Computed values

Crystal, Space group, Functional, Result
MgNiIrZn, F-43m, DFT (r2SCAN), L* 81; color coordinate a* 2; b* value 3; CIELAB chroma C* 3
Sr3Sn2As4, P2_1/c, r2SCAN+rVV10, effective mass of electrons normal to the (100) plane 0.35 m₀; electron mass parallel to the c-axis 0.51 m₀; b-axis electron effective mass 1.7 m₀
SrZnBi2, Pnma, r2SCAN+rVV10, L* 73; color coordinate a* -4; b* value -9; CIELAB chroma C* 9
TaIrZn2, Pmmn, DFT (r2SCAN), mean atoms-in-molecules (AIM) charge on Ta 1.44 e; mean atoms-in-molecules (AIM) charge on Ir -1.70 e; mean atoms-in-molecules (AIM) charge on Zn 0.13 e
Sc2AgZn3, Pmm2, DFT (r2SCAN), calculated electronic band gap 0.00 eV
TlCu2Se2, I4/mmm, DFT (r2SCAN), C11 79.3 GPa; C12 27.2 GPa; C13 28.3 GPa; C33 59.9 GPa; C44 15.4 GPa; C66 14.2 GPa
Rb2PaI2Cl4, I4/mmm, hybrid DFT (HSE06), calculated Eg (direct) 3.35 eV
SrPdPuO6, P-31c, DFT (r2SCAN), nearest-neighbour bond length d(Pd–O) 2.01 angstrom; nearest-neighbour bond length d(Pu–O) 2.06 angstrom; nearest-neighbour bond length d(Sr–O) 2.51 angstrom